First-principles data

## Ca4S3Se (space group P4/mmm), pressurized to 0.5 GPa
PET-MAD-S 1.6 (machine-learned potential) results
cell volume per atom: 23.8 Å³/atom

## Nb6SbAl (space group Pm-3)
PET-MAD-S 1.6 (machine-learned potential) results
cell volume per atom: 18.1 Å³/atom

## Ir2Si3 (space group P63/mmc)
HSE06 results
cell volume per atom: 15.1 Å³/atom

## MgCdSSe (space group P3m1)
r2SCAN results
cell volume per atom: 25.8 Å³/atom